| formula | theory | mass per unit volume [g/cm3] | E_coh [eV per atom] | measured |
|---|---|---|---|---|
| tetragonal double perovskite Sr2GaSbO6 | r²SCAN+rVV10 | 6.36 | 5.23 | density 6.22 g/cm³ (tetragonal) |